Computed values

Calculations on a Ga atom (bonded to 5 O at 1.86 to 2.07 Å) in amorphous InGaZnO4 (cooled at 3 K/ps) (defect-free, quenched sample 4) with DFT (r2SCAN) (remark: such values missed their lab check; a learned potential made the glass) yield a quadrupole coupling C_Q of ⁷¹Ga of -18.2 MHz and a field-gradient asymmetry η of 0.70.